{"formula": "NaMoCl₆", "sg": "P4₂/m", "xc": "r2SCAN+U+rVV10", "Na-site Vzz [×10²¹ V/m²]": 0.39, "η of the EFG at Na": 0.00, "absolute value of eQV_zz/h at the sodium nucleus [MHz]": 0.984, "position of the highest-frequency peak in the sodium NQR spectrum [MHz]": 0.492, "Mo-site Vzz [×10²¹ V/m²]": 13.9, "η of the EFG at Mo": 0.14}
{"formula": "CrSn₂", "sg": "Fddd", "xc": "r²SCAN", "absorption cross section per unit volume of a small sphere in water from 400 to 700 nm [μm²/μm³]": 11, "absorption cross section per unit volume of a small sphere in water from 700 to 1350 nm [μm²/μm³]": 3.5}
{"formula": "chalcopyrite MgSnP₂", "xc": "r²SCAN", "elastic modulus c11 [GPa]": 88.7, "elastic modulus c12 [GPa]": 48.5, "elastic modulus c13 [GPa]": 51.2, "elastic modulus c33 [GPa]": 85.3, "elastic modulus c44 [GPa]": 41.4, "elastic modulus c66 [GPa]": 37.7}
{"formula": "In₄Ti₃Br₁₂", "sg": "Cm", "xc": "r2SCAN+U+rVV10", "average net Bader charge per In atom [e]": 0.76, "average net Bader charge per Ti atom [e]": 1.68, "average net Bader charge per Br atom [e]": -0.67}
{"formula": "HfNb5C4", "sg": "C2/m", "xc": "r²SCAN", "Re εr at 633 nm wavelength": 3.7, "imaginary part of the relative permittivity at 633 nm": 21}
{"formula": "Rh₅Ir₂Pt₅", "sg": "C2/m", "xc": "r²SCAN", "R at λ = 450 nm [%]": 76, "R at λ = 550 nm [%]": 79, "R at λ = 633 nm [%]": 80, "R at λ = 650 nm [%]": 81}
{"formula": "ScInSnI₆", "sg": "P312", "xc": "r2SCAN+rVV10", "calculated direct gap Eg^dir [eV]": 1.88, "calculated energy gap including spin-orbit interaction [eV]": 1.64}
{"formula": "Fe₄Rh₅In", "sg": "P4/mmm", "xc": "r²SCAN", "remark": "metallic, and in good metals electrons carry most of the heat", "ratio of bulk modulus to shear modulus": 2.33, "longitudinal elastic wave velocity (vl) [km/s]": 5.58, "shear-wave speed cs [km/s]": 2.91, "average speed of sound [km/s]": 3.26, "Debye temperature [K]": 402, "minimum phonon thermal conductivity [W/m-K]": 1.1}
{"formula": "Na2TlLaCl6", "sg": "R3", "xc": "r2SCAN+rVV10", "Tl-site Vzz [×10²¹ V/m²]": 6.55, "η of the EFG at Tl": 0.00, "La-site Vzz [×10²¹ V/m²]": 2.81, "η of the EFG at La": 0.00, "absolute value of eQV_zz/h at the lanthanum nucleus [MHz]": 14.0, "position of the highest-frequency peak in the lanthanum NQR spectrum [MHz]": 3.00}
{"formula": "Sc₄CBiSb", "sg": "Cmcm", "xc": "r²SCAN", "magnetization M [μB/atom]": 0.17}
{"formula": "C₁₇H₁₄Cl₂O₃", "sg": "P1̄", "xc": "HSE06", "calculated E_gap [eV]": 2.72}
{"formula": "Mg₆IrIn₂", "sg": "P6̄2m", "xc": "r²SCAN", "density of states at the Fermi level with spin-orbit coupling [per eV per atom]": 0.31}
{"formula": "Tl₂Gd₃Cu₅S₈", "sg": "Cm", "xc": "r²SCAN", "magnetization M [μB/atom]": 0.00}
{"formula": "Zr2V3Ru", "sg": "R-3m", "xc": "r²SCAN", "bare Drude plasma energy [eV]": 3.39, "minimum Drude plasma frequency over polarization directions [eV]": 3.12, "energy of the lowest plasmon mode [eV]": 9.90, "−ε1/ε2 at 633 nm": 0.26, "solar absorptance αs (opaque) [%]": 36, "luminous transmittance T_lum for a 10 nm thin film [%]": 15}
{"formula": "YbPt2", "sg": "Fd-3m", "xc": "r²SCAN", "shear modulus of elasticity [GPa]": 72.8, "modulus of elasticity [GPa]": 190, "Poisson's ratio ν": 0.31, "volumetric mass density [g/cm^3]": 16.9, "bulk modulus [GPa]": 163, "universal anisotropy factor AU": 0.23}
{"formula": "La₆As₂Te₃S", "sg": "C2/m", "xc": "r2SCAN+rVV10", "S 3p projected DOS at the Fermi level (states/eV per S atom)": 0.038}